Computed values

## h-boron nitride in P6₃/mmc, Hᵢ–V_N complex, at the measured lattice, charge -1, C1 but nearly Cs symmetry
PBEsol results
bond length H-B (at the defect): 1.189 Å